When Mg2ZnCd2O5 [No. 44] is calculated with HSE06, the calculated energy gap is 2.2 eV. When Sb2S3 [No. 14] ((010)-plane biaxial strain: +1.6%, cell clamped out of plane) is calculated with HISS+SOC, the calculated energy gap is 2.6 eV. Experiment gives unstrained Sb2S3 (stibnite, Pnma) a band gap of 1.72 eV.